compound; space group; theory; ⁴A2→⁴T2 transition energy of Cr³⁺ [eV]; E(⁴T_1(F)) of Cr³⁺ [eV]
Ba8Ga4HfTiTe2O24; C2/m; NEVPT2; 1.49; 2.37